With PBE0-D3(BJ), we obtain for the gas-phase reaction TaCl4(Me-amd) → TaCl4 + Me-amd (Me-amd: N,N'-dimethylacetamidinato) a shortest Ta-N separation between the reactant's central atom and its leaving ligand of 2.117 angstrom, a longest Ta-N contact to the leaving ligand before dissociation, in the reactant of 2.120 angstrom, an overall Wiberg-Mayer bond order between the leaving ligand and the rest of the complex of 1.24, an atoms-in-molecules (AIM) charge on the leaving ligand in the reactant of -0.39 e and a vertical electronic dissociation energy (unrelaxed fragments) of 528 kJ mol⁻¹.
Calculations on PO adsorbed on Ni-terminated δ-Ni2Si(100) (axes b < a < c) with RPBE//rev-vdW-DF2 (remark: the same calculation in rev-vdW-DF2 missed its lab check) yield a ΔE_form with H2O, PH3 and H2 gases as the energy reference of -0.29 eV.
Calculations on the elementary step HN(CH3)2* + * → N(CH3)2* + H* on Ru(0001) with harmonic transition-state theory on r2SCAN+rVV10//rev-vdW-DF2 (remark: the same calculation in rev-vdW-DF2 missed its lab check on barriers) yield a log10 of the forward rate coefficient in s⁻¹ at 200 °C of 3.2, a log10 of the forward rate coefficient in s⁻¹ at 300 °C of 5.0, a log10 of the forward rate coefficient in s⁻¹ at 400 °C of 6.3, a log10(k_rev/s⁻¹) at 300 °C, per site at unit coverages of 1.4 and a common logarithm of the reaction probability per molecule striking the surface from the gas at 300 °C of 0.0.
Calculations on an O atom (bonded to 3 Ga; 1.95 Å from the defect) at an O vacancy (charge +2; the missing O was bonded to 3 Ga; nearest metals Ga at 2.2 Å, Ga at 2.4 Å, Ga at 2.7 Å, Ga at 3.4 Å and Ga at 3.5 Å) in amorphous Ga2O3 (a-Ga2O3) with r2SCAN (remark: not checked against measurements; a learned potential made the glass; without the cell's charged background, about 0.2 eV higher per unit of positive charge; with the core hole its sign may differ) yield an initial-state oxygen 1s core-electron binding energy minus its mean value in the film without defects of 0.19 eV and an initial-state O 1s core-level binding energy shift relative to the same atom in the defect-free structure of 0.32 eV.
Calculations on the Co monomer on a monolayer of Ag strained pseudomorphically to Pt(111) with PBEsol (remark: the same calculation in r2SCAN+rVV10 missed its lab check on metal adatoms; the added element's arrangement is assumed) yield an adsorption energy relative to the free atom (negative = bound) of -2.975 eV.
With RPBE//rev-vdW-DF2, we obtain for Hf(NH2)Cl4* on Hf/N-terminated HfN(100) (remark: the same calculation in rev-vdW-DF2 missed its lab check; the program warned about an electronic state) a ΔEf [Hf(s), HCl(g), NH3(g), H2(g) reference] of -9.22 eV.
With rev-vdW-DF2, we obtain for InMe3 adsorbed on bare Ta(110) (coverage 0.81 per nm², reacted: split into InCH3 (on Ta) and 2 × CH3 (on Ta), 2 In-C bonds opened) (remark: the same calculation in r2SCAN+rVV10 missed its lab check; other products may be lower) an adsorption energy with surface reaction, referenced to the gas-phase molecule (exothermic negative) of -4.20 eV.
With rev-vdW-DF2, we obtain for Zr(NMe2)4 adsorbed on bare Mo(110) (non-dissociative adsorption, θ = 0.89 nm⁻²) a minimum Zr-Mo distance between adsorbate Zr and surface Mo of 2.97 angstrom.